Simulation summary

Task: estimate the PET-MAD-S 1.6 (machine-learned potential) result for WTiSiN (Pmm2) (remark: without LO-TO splitting).
Answer: highest zone-center phonon 582 cm⁻¹

Task: estimate the r²SCAN result for Hg3 Mg1 S1 Se2 Te1 (Cm) (remark: without LO-TO splitting).
Answer: highest zone-center phonon 329 cm⁻¹